rev-vdW-DF2 predicts that MoO2Cl2 on Si-terminated tetragonal MoSi2(112) with 4.0 N(CH3)2 nm⁻² preadsorbed (1.24 nm² cell) (remark: the surface itself rearranges; it may split as it lands) has a q_Bader(ads) of -3.04 e, a change in surface work function after adsorption of 0.55 eV and a maximum harmonic vibrational wavenumber of the adsorbate of 631 cm^-1.
rev-vdW-DF2 gives CH3CH2OH adsorbed on Mo(110) precovered with 2.3 acac per nm² (1.75 nm² cell, acac: acetylacetonate) (remark: the layer has a lower arrangement that the search missed) a q_Bader(ads) of 0.00 e, a change in surface work function after adsorption of -0.30 eV and a maximum harmonic vibrational wavenumber of the adsorbate of 3105 cm^-1.